Calculated properties

1. Cs4Cu4Te3Se (space group Cm), -3% uniaxial strain along [100]: TM calculated band gap 1.54 eV
2. Mg4RhNi (space group I422, no. 97): HSE12s calculated band gap 0.00 eV
3. Cs4RbCuO2Te (space group P4/mmm): evGW0@r2SCAN calculated band gap 1.95 eV
4. BiPTe2IBr (space group Pm, no. 6): GW (G0W0@r2SCAN) calculated band gap 0.93 eV
5. HfZn2Ga (space group F222, no. 22): hybrid DFT (HSE06) calculated band gap 0.00 eV
6. MgCa2S3 (space group Immm): MN12-SX calculated band gap 3.75 eV
7. NaZn2GaO4 (space group I-42m), +1% biaxial strain in the (110) plane: HSE12 calculated band gap 3.82 eV
8. InB4NAs4 (space group R3m, no. 160): hybrid DFT (HSE06) calculated band gap 1.00 eV
9. MgLiTe2 (space group Amm2, no. 38): hybrid DFT (HSE06) calculated band gap 0.00 eV
10. Zn2GaAl2 (space group P2/m, no. 10), on the lattice of Mg2GaAl2: hybrid DFT (HSE06) calculated band gap 0.00 eV
11. tetragonal YC2 (space group I4/mmm), -2% biaxial strain in the (001) plane: HISS calculated band gap 0.00 eV [lab value: unstrained YC2 (CaC2 type (C11a), body-centred tetragonal, I4/mmm): band gap = 0 eV (a metal, no gap)]
12. SnS2 (space group R-3m, no. 166): r2SCAN+D3(BJ) calculated band gap 1.71 eV [lab value: SnS2 (P-3m1): band gap = 2.2 eV (298 K, direct)]
13. KTlPb2Br6 (space group R3, no. 146): WC calculated band gap 2.39 eV
14. BaHfV2O8 (space group P-3m1, no. 164): BEEF-vdW calculated band gap 3.00 eV
15. YBiO4 (space group I41/amd): r2SCANh calculated band gap 2.28 eV
16. BiF3 (space group Cmcm, no. 63): evGW0@PBEsol calculated band gap 7.26 eV
17. TiGeO4 (space group Cmmm, no. 65), on the lattice of HfGeO4: DFT (LDA) calculated band gap 0.91 eV
18. CaMgLi (space group I4mm, no. 107): SCAN calculated band gap 0.00 eV
19. TiPtSi (space group F-43m, no. 216), +3% biaxial strain in the (110) plane, other dimensions held: DD-RSH-CAM calculated band gap 1.25 eV
20. HfCuPtPd (space group Pmmm, no. 47): rSCAN calculated band gap 0.00 eV
21. ZrNbW4 (space group F-43m): HISS calculated band gap 0.00 eV
22. Y2Sc3In2N7 (space group R3m, no. 160), -4.5% biaxial strain in the (0001) plane: DD-PBE0 calculated band gap 0.99 eV
23. Ru2Al3 (space group I4/mmm, no. 139), +3.38% shear strain between [100] and [001]: LDA (VWN) calculated band gap 0.00 eV
24. cubic Na3SbS4: PBEsol+D3(BJ) calculated band gap 1.80 eV